Simulation summary

Formula & Symmetry & Case & Method & Remark & Result \\
\hline
Si-substituted rutile TiO$_2$ (1 Si_Ti per 8-f.u. cell) & - & coherent (110) epilayer on IrO$_2$ substrate, SG Cm, ideal rutile crystal axes (a ≤ b) & PBEsol on r2SCAN+rVV10 geometries & this method missed its lab check; for one orientation of the dopants & aa component of the electronic dielectric tensor 6.88; high-frequency relative permittivity ε$_∞$ in the b direction 6.88; c-axis electronic dielectric constant 6.97 \\
α-quartz SiO$_2$ & P3$_2$21 & C–As defect pair (C$_{\mathrm{Si}}$–As$_{\mathrm{Si}}$), charge 0, spin 1/2, about C1 symmetry, nucleus: O with 1 C at 1.38 Å and 1 As at 1.90 Å, 1.9 Å from the atom with the most spin & HSE06 & this charge is never the stable one & ¹⁷O A-tensor eigenvalue of smallest magnitude -47.8 MHz; intermediate-magnitude principal value of the ¹⁷O hyperfine tensor -48.5 MHz; largest-magnitude principal value of the ¹⁷O hyperfine tensor -195 MHz; A$_{iso}$^core(¹⁷O) 39.9 MHz \\
the reaction TiNI* → TiI* + N* on N/Ti-terminated TiN(100) & - & - & optB88-vdW//rev-vdW-DF2 & this method puts whole depositions too far uphill & energy of reaction with all species adsorbed separately 3.06 eV \\
clean monoclinic HfO$_2$(001) & - & ordered monolayer of the alcohol C8H18O (R-OH → RO* + H*, R = octyl, H* on a surface anion), areal density 2.53 nm⁻², 2-molecule supercell & optB88-vdW on rev-vdW-DF2 geometries & this kind of calculation missed its lab check; such changes were mostly too negative & work function shift relative to the uncoated surface, from the vacuum potential step in the absence of band bending -1.04 eV \\
RuAl & Pm$\bar{3}$m & Zn atom occupying a Ru lattice site (Zn$_{\mathrm{Ru}}$) & r2SCAN & - & point-defect relaxation volume from a 216-site supercell calculation 1.6 Å^3; d$_{min}$(defect–Al) 2.69 Å; Bader charge of the Zn defect atom -0.37 e \\
bare Si0.5Ge0.5(100), with buckled dimers (p(2×2)) versus amorphous SiO2 with 4.1 OH per nm² & - & initial uptake of GeCl4 with no inhibitor, precursor at 10 Pa & transition-state theory on r2SCAN+rVV10 (no better than guessing on published processes) & this method missed its lab check on sticking probabilities; first steps on ideal surfaces, not a film's selectivity; one patch of a glass that a learned potential made; the reference surface relaxed to a lower form; the slab has a lower form; this approach missed its lab check on selectivity; uptake on SiO2 may be too high & log10 of the uptake rate on bare SiGe over that on SiO2 (400 °C) 5.3; log10 of the uptake rate on bare SiGe over that on SiO2 (500 °C) 4.8; log10 of the uptake rate on bare SiGe over that on SiO2 (600 °C) 4.3 \\
neutral Ar atom interacting with a neutral Fe atom in vacuum & - & energies in the center-of-mass system, collision at zero impact parameter, lowest state found & scalar-relativistic CCSD(T) & not checked against measurements & internuclear separation at closest approach for E = 3 eV 1.844 Å; internuclear separation at closest approach for E = 30 eV 1.211 Å; internuclear separation at closest approach for E = 100 eV 0.909 Å; internuclear separation at closest approach for E = 300 eV 0.694 Å; internuclear separation at closest approach for E = 1000 eV 0.4838 Å; internuclear separation at closest approach for E = 3000 eV 0.3242 Å \\
LaSi$_2$ & I4$_1$/amd & Si self-interstitial (Si$_{\mathrm{i}}$) & PBEsol + transition-state theory with r2SCAN vibrations & the same calculation in r2SCAN missed its lab check on diffusion in compounds; a lower path may exist & log10 D$_{defect}$ (cm²/s) at 300 °C, in-plane (⊥ c) -7.5 \\
homogeneous gas reaction in which GeCl$_4$ and SiH$_2$I$_2$ swap ligands to yield GeCl$_3$I and SiH$_2$ClI & - & - & CCSD(T)//ωB97X-D3(BJ) & not checked against measurements & enthalpy of reaction at 298 K -20.9 kJ mol⁻¹ \\
amorphous InGaO_x (In/Ga = 1/2) & - & O atom (bonded to 1 In and 2 Ga at 1.83 to 2.28 Å), quenched structure 2, no defects & HSE06 on r2SCAN geometries & such values missed their lab check; a learned potential made the glass & C_Q(¹⁷O) -5.46 MHz \\
gas-phase ion-pair formation e⁻ + ZnH(OEt) → Zn(OEt)⁺ + H⁻ + e⁻ & - & - & r2SCAN-D4//ωB97X-D3(BJ) & not checked against measurements & thermodynamic threshold energy at 0 K 10.93 eV \\
gaseous SiBr3I & - & name: tribromoiodosilane & ωB97M-V//ωB97X-D3(BJ) & - & Si-centred 3s character of the orbital holding the additional electron in the structurally relaxed anion 29 %; I-centred 5p character of the orbital holding the additional electron in the structurally relaxed anion 27 %; Br-centred 4p character of the orbital holding the additional electron in the structurally relaxed anion 26 %; Si-centred 3p character of the orbital holding the additional electron in the structurally relaxed anion 13 %; root-mean-square orbital radius r$_{rms}$ of the excess electron (relaxed anion) 2.5 Å \\
isolated Co adatom on Mo(110) under 3% biaxial tensile strain & - & - & transition-state theory on PBEsol with r2SCAN+rVV10's prefactor & not checked against measurements; functionals disagree on its spin & per-path rate constant for hopping in the lowest-barrier direction at 25 °C 5700 s⁻¹; per-path rate constant for hopping in the lowest-barrier direction at 100 °C 320000 s⁻¹; per-path rate constant for hopping in the lowest-barrier direction at 250 °C 3.1e+07 s⁻¹; per-path rate constant for hopping in the lowest-barrier direction at 400 °C 3.9e+08 s⁻¹ \\
gaseous PtH(CH3)2I & - & - & ωB97X-D3(BJ) & - & dipole moment 4.17 D \\
the aqueous cleavage of the Ge-O bond of Ge(GeH3)3-OGeH3 (a cluster model of germanium's native oxide) by water & - & 3 further explicit waters, in pure water, direct path with no adduct & ωB97M-V/C-PCM//B3LYP-D4 & this method missed its lab check; the change with temperature is unreliable & decadic logarithm of the Eyring–Polanyi rate per bond in s⁻¹ at 80 °C in neat water -4.4; decadic logarithm of the Eyring–Polanyi rate per bond in s⁻¹ at 160 °C in neat water -2.8 \\
gas-phase reaction ReCp(CO)2(PF3) → ReCp(CO)2 + PF3 & - & - & a collision-limit estimate on ωB97M(2)//PBE0-D3(BJ) & not checked against measurements & common logarithm of an upper bound on the high-pressure-limit rate constant in s⁻¹ at 200 °C -13.5; common logarithm of an upper bound on the high-pressure-limit rate constant in s⁻¹ at 300 °C -7.8; common logarithm of an upper bound on the high-pressure-limit rate constant in s⁻¹ at 400 °C -3.9 \\